LAK on r2SCAN geometries gives an O atom (bonded to 3 Ga; 3.60 Å from the defect) at interstitial H (charge -1; as a hydroxyl; nearest metals Ga at 2.0 Å, Ga at 2.5 Å, Ga at 2.5 Å, Ga at 3.1 Å and Ga at 3.7 Å) in Ga2O3 (amorphous) (remark: such values missed their lab check; a learned potential made the glass; metals trap two of the electrons, and in HSE06 such forms are almost never as stable as charge +1) a ¹⁷O NMR quadrupolar coupling parameter C_Q of 4.40 MHz. LAK on r2SCAN geometries gives an O atom (bonded to 2 Ga and 1 Zn; 2.89 Å from the defect) at interstitial H (charge +1; as a hydroxyl; nearest metals Ga at 2.3 Å, Zn at 2.6 Å, Zn at 2.7 Å, Ga at 2.9 Å and In at 3.1 Å) in low-density non-crystalline InGaZnO4 (mass density 5.53 g/cm³) (remark: such values missed their lab check; a learned potential made the glass) a ¹⁷O NMR quadrupolar coupling parameter C_Q of 4.88 MHz. r²SCAN predicts that an O atom (bonded to 1 In, 1 Ga and 1 Zn; 2.97 Å from the defect) at an O vacancy holding two H (charge 0; as two H on metals; the missing O was bonded to 1 In, 1 Ga and 2 Zn; nearest metals Ga at 1.8 Å, Zn at 1.8 Å, Zn at 2.5 Å, In at 2.9 Å and Zn at 3.5 Å) in a-In–Ga–Zn–O with cation ratio In:Ga:Zn = 1:3:6 (remark: such values missed their lab check; a learned potential made the glass; includes a lasting rearrangement of the glass) has a ¹⁷O NMR quadrupolar coupling parameter C_Q of 4.21 MHz and an electric field gradient asymmetry parameter of 0.74. HSE06 on r2SCAN geometries gives an O atom (bonded to 1 In and 2 Ga; 1.50 Å from the defect) at interstitial H (charge +1; as a hydroxyl; nearest metals Ga at 2.4 Å, Ga at 2.5 Å, In at 2.5 Å, In at 2.6 Å and Ga at 3.1 Å) in amorphous indium gallium oxide with an atomic In:Ga ratio of 1:1 (remark: such values missed their lab check; a learned potential made the glass) a ¹⁷O NMR quadrupolar coupling parameter C_Q of 3.29 MHz.